formula & symmetry & case & method & remark & result \\
\hline
Al & Fm$\bar{3}$m, No. 225 & under equibiaxial tensile strain in the (100) plane, relaxed along the normal & DFT (r2SCAN) & - & out-of-plane strain at 9.5% biaxial strain -9.6 %; out-of-plane strain at 10% biaxial strain -10.8 % \\
bare Cu(111) & - & H2 adsorbed on a full inhibitor layer of methanesulfonic acid (bound by MeSO3H → CH3SO3* + ½ H2; 5.4 per nm²), 1.48 nm² cell & rev-vdW-DF2//r2SCAN+rVV10 & r2SCAN+rVV10 missed its lab check on layers' densities and losses & energy change on adsorption of the intact molecule (negative if bound) 0.12 eV \\
O-Ru(CO)$_3$(tmm·H)* on amorphous TiO$_2$ (4.1 OH nm⁻²) formed by chemisorption of Ru(tmm)(CO)$_3$ at a surface O-H site & - & reaction Ru(CO)3(tmm·H)* + H2 → RuH(CO)3(tmm·H)* + H* (with that H on an atom that held the fragment, and then RuC7H8O3 leaves to the gas), slab cell with a surface area of 1.46 nm² & rev-vdW-DF2//r2SCAN+rVV10 & not checked against measurements; one patch of a glass that a learned potential made & energy of the adsorbed products relative to the separated reactants -0.26 eV; E(separated products) − E(separated reactants) 0.46 eV; desorption energy of the gaseous by-product 0.72 eV \\
Mg in place of Al at the 180° domain wall on (21-30) in wurtzite AlN & - & an IDB* with a kink every 2½ cells, whose step moves those kinks, at +2% biaxial strain across the polar axis, charge -1, one defect per 82 Å² of wall & r2SCAN on r2SCAN+rVV10 geometries & not checked against measurements; uncorrected for its images' field, which can attract the wall & energy barrier for the DW to step through the point defect, easy direction of motion 0.723 eV; barrier to the wall stepping through the defect in the less favourable direction 0.728 eV; highest overall energy barrier for domain-wall motion past the defect in the easier direction 0.937 eV; overall migration barrier of the domain wall past the defect in the harder direction 1.008 eV \\
a free-standing (100) film of 6 cation layers cut from rutile (P42/mnm) SnO2 & - & at +2% biaxial strain, bare & PBEsol on r2SCAN+rVV10 geometries & not checked against measurements & specific surface energy (mean of both faces, relative to the equally strained crystal) 1.29 J m⁻²; energy relative to the bulk rutile (P42/mnm) phase without strain 437.7 meV per cation; energy of the equally strained crystal that it was cut from relative to the bulk rutile (P42/mnm) phase without strain 14.4 meV per cation; magnitude of the vacuum-level offset between the two faces 0.00 eV \\
isolated neutral Ne–In atom pair & - & lowest electronic state identified & scalar-relativistic r2SCAN & - & energy difference ΔE between the second-lowest and lowest electronic configurations found at a separation of 2.6 Å 0.49 eV; energy difference ΔE between the second-lowest and lowest electronic configurations found at a separation of 2.8 Å 0.33 eV; energy difference ΔE between the second-lowest and lowest electronic configurations found at a separation of 3 Å 0.22 eV \\
the reaction Ru(Me-amd)2(CO)2(g) + 1/8 chd(g) → Ru(s) + 2 CH3NC(CH3)NCH2(g) + 2 CO(g) + 3/4 CH4(g) & - & Me-amd: N,N'-dimethylacetamidinate, chd: 1,3-cyclohexadiene & r2SCAN+rVV10//rev-vdW-DF2 & this method missed its lab check, putting depositions too far uphill & ΔE$_{elec}$ of reaction 4.13 eV; ΔG at 200 °C with each gas at 1 bar 1.22 eV; ΔG at 300 °C with each gas at 1 bar 0.68 eV; ΔG at 400 °C with each gas at 1 bar 0.15 eV \\
WAl$_5$ & P6$_3$22, No. 182 & (10$\bar{1}$1) facet, outer planes as cut: W/Al/W/Al at depths of 0.0/0.3/0.6/0.9 Å & RPBE//rev-vdW-DF2 & not checked against measurements & specific surface energy (at mid-range chemical potentials) 2.57 J m⁻² \\
the gas-phase dissociative electron attachment e⁻ + ZnMe(OtBu) → Zn(OtBu)⁻ + CH3 & - & - & r2SCAN-D4//ωB97X-D3(BJ) & not checked against measurements & thermochemical threshold E$_{th}$(0 K) 1.39 eV \\
clean, dimerized Si$_{0.5}$Ge$_{0.5}$(100) with p(2x2) dimer buckling & - & surface Si atom (bonded to 3 Ge, and to O of the adsorbate; 0.5 Å below the adsorbate-free surface's top heavy atom) beside intact adsorbed hexafluoroacetylacetone (enol), coverage 0.82 × 10¹⁴ cm⁻² & r2SCAN on r2SCAN+rVV10 geometries & one random arrangement of the alloy & Bader effective charge of silicon in the ground state 1.04 e; final-state partial charge on Si from Bader analysis, including the charge of the core hole 0.33 e \\
the gas-phase dissociative ionization e⁻ + Pd(allyl)2 → Pd(allyl)⁺ + allyl + 2 e⁻ & - & - & B2GP-PLYP-D3(BJ)//ωB97X-D3(BJ) & not checked against measurements & thermochemical threshold E$_{th}$(0 K) 9.42 eV \\
gas-phase dissociative electron attachment e⁻ + AlHMe → AlH⁻ + CH3 & - & - & B2GP-PLYP-D3(BJ)//ωB97X-D3(BJ) & not checked against measurements & thermochemical threshold E$_{th}$(0 K) 1.83 eV \\
the aqueous cleavage of the Si-O bond of SiF2-O in the ring SiF2O(SiH2O)4 (a cluster model of SiO2) by OH⁻ & - & 3 further explicit waters, etchant at 1 mol/L, associative path & r2SCAN-D4/SMD//B3LYP-D4 & this method missed its lab check & complexation free energy at 25 °C (reactant complex minus separated reactants) 31.5 kJ mol⁻¹; ΔG(INT) vs. separated reactants (adduct, 25 °C) -60.8 kJ mol⁻¹; Gibbs energy of the Si–O cleavage transition state (TS2) at 25 °C measured from the reactants at infinite separation -5.7 kJ mol⁻¹; product-complex free energy at 25 °C, referenced to the free reactants -49.5 kJ mol⁻¹ \\
the transition state of the gas-phase ligand exchange CrO2Cl2 + AlH3 → CrH(O)2Cl + AlH2Cl & - & singlet path & ωB97X-D3(BJ) & - & breaking Cr–Cl bond length 2.17 Å; Cr–Cl Mayer BO (bond being broken) 0.88; breaking Al–H bond length 1.60 Å; Al–H Mayer BO (bond being broken) 0.87; Cr-H distance (forming bond) 2.79 Å; MBO of the forming Cr–H bond 0.08 \\
Ni3Si & Pm-3m & interstitial B, most stable site, B next to 6 Ni & DFT (r2SCAN) & rough, from a coarse k-mesh & relaxation volume 9.8 Å³ \\
the reaction 5 Mo(N(CH3)2)4(g) + 3 SiH4(g) → Mo5Si3(s) + 16 HN(CH3)2(g) + 4 CH3NCH2(g) & - & - & RPBE//rev-vdW-DF2 & this method missed its lab check, putting depositions too far uphill & ΔE$_{elec}$ of reaction -9.40 eV; ΔG at 200 °C with each gas at 1 bar -17.58 eV; ΔG at 300 °C with each gas at 1 bar -19.40 eV; ΔG at 400 °C with each gas at 1 bar -21.20 eV \\
amorphous InGaZnO4 & - & O atom (bonded to 1 In and 2 Ga; 2.93 Å from the defect) at interstitial H (charge +1; as a hydroxyl; nearest metals In at 2.3 Å, Ga at 2.4 Å, In at 2.5 Å, Ga at 2.6 Å and Ga at 2.9 Å) & HSE06 on r2SCAN geometries & such values missed their lab check; a learned potential made the glass & ¹⁷O quadrupole coupling constant (C_Q) 3.58 MHz \\
anatase polymorph of TiO$_2$ with 1 O-site vacancy and substitution of 2 Ti by Al per 8 formula units & - & single stress-free SQS cell, P$\bar{1}$, axes as in undistorted anatase, a ≤ b & DFT-PBEsol & not checked against measurements; the anatase cell is partly reconstructed & unit-cell dimension a 3.428 Å; lattice constant b 3.646 Å; c lattice parameter 10.265 Å; cell volume per formula unit 31.32 Å³; largest departure of a unit-cell angle from 90° 12.0 degrees \\
α-PbO$_2$-type TiO$_2$ with 1 Sc and 1 Ta both substituting for Ti per 8 formula units & - & most stable of the configurations tested, unstressed, C2 space group & HSE06 on r2SCAN+rVV10 geometries & not checked against measurements; the α-PbO2-type cell's phonons weren't tested & computed E$_g$ 4.39 eV \\
H-covered Si(001)-2×1, strained by +1.5% in its plane & - & reaction GeH4(g) + H* → GeH3* + H2(g) (exchange with a surface group; the molecule's Ge atom gives one of its own H atoms to the leaving group, and takes the surface's) at a surface Si atom, 2.44 nm² cell & HSE06-D3(BJ)//r2SCAN+rVV10 & not checked against measurements & E$_{ads}$ before reaction (negative = bound) -0.31 eV; E(separated products) − E(separated reactants) -0.41 eV; reaction energy from separated reactants to adsorbed products, before desorption -0.45 eV; desorption energy of the gaseous product 0.05 eV \\
Al(hfac)I2 adsorbed on Al-terminated θ-CuAl2(001) & - & hfac: hexafluoroacetylacetonate & rev-vdW-DF2 & an adsorbate has partly split; some starts fell apart, so it may be short-lived & minimum Al(ads)-Al(surf) bond distance 2.70 Å; d(I_ads–Al_surf), shortest 2.64 Å; d(O_ads–Al_surf), shortest 1.89 Å; d(C_ads–Al_surf), shortest 2.22 Å; d$_{max}$(Al-I) within the adsorbate 3.13 Å; d$_{max}$(Al-O) within the adsorbate 1.93 Å \\
Σ13 (320)[001] symmetric tilt grain boundary in L12 Al3Sc & - & - & LAK + Landauer transport & the same calculation in r2SCAN missed its lab check on pure metals' clean boundaries; a lower structure may exist & specific resistance 2.43 fΩ m²; mean reflection coefficient for electrons 58.1 %; Landauer conductance per unit area 0.2395 ×10¹⁵ S/m² \\
NiAl & Pm$\bar{3}$m, No. 221 & step edge parallel to [1$\bar{1}$1] between (110) terraces, unreconstructed monolayer-high step modeled by a (5 4 $\bar{1}$) vicinal slab with 10.5 Å terraces, at the Ni site having 12 neighbors within a radius of 2.98 Å & DFT-PBEsol & - & atomic shift from the bulk-truncated position perpendicular to the vicinal plane (positive toward the vacuum) 0.05 Å; mean bond-length relaxation (d − d$_{bulk}$)/d$_{bulk}$ 0.3 %; centre of the occupied d band (ε$_d$ − E$_F$) -2.12 eV \\
interstitial N in a stack of amorphous Al2O3 between TaN(001) electrodes with 4.8 more O per nm² & - & in the electrode's outer plane at interface 1, 8.0×10¹³ per cm² & DFT (r2SCAN) & one site in one model; not checked against measurements & E$_f$(E$_F$,electrode) relative to molecular N$_2$ 0.99 eV \\